crystal  space group  system  functional  remark  density of states within about 0.4 eV of the Fermi level [states/eV per atom]
monoclinic intermetallic Nb5AlSn2  C2/c  Nb-site Ta (15-fold site), 1 in 20  HISS  doubtful: the cells may differ in a second way, such as a distortion that only some of them made, so their differences needn't come from the stated change  0.399
rhombohedral YScAsSb  R3m  -  PBEsol  -  0.197
tetragonal intermetallic Ti3TaIn2  P4/mmm  Ta-site vanadium, 1 in 4  r2SCAN+SOC  -  0.808
Ba2CaBiO6  R-3  -  AM05  -  0.814
triclinic Mo3TaSe7Cl  P1  middle pair  MS0  -  0.448
orthorhombic yttrium platinum silicide YPtSi  Pnma  neutral Pt-site vacancy, 24-atom cell  rev-vdW-DF2  -  0.448
monoclinic Pt2Se3Te  Pm  neutral Pt-site vacancy (next to 4 Se and 2 Te), 24-atom cell  r2SCAN+D3(BJ)  doubtful: the cell, or its vacuum, may be too small for this result  0.326
tetragonal intermetallic Pd12AgSn3  P4/mmm  Sn-site Pb (site 1 of 2), 1 in 6  HSE06  -  0.441
tetragonal calcium copper aluminum germanide Ca2Cu3AlGe4  P-4m2  neutral Ca-site vacancy, 30-atom cell  HSE06  -  0.252
Ti6PdSn  Pm-3  neutral Ti-on-Sn antisite, 32-atom cell  r2SCAN-L  -  1.372
cubic intermetallic NbFe2In  Fm-3m  -  LDA  -  0.617
tetragonal zirconium vanadium copper germanide ZrVCu2Ge4  P4mm  -  HSE12s  -  0.214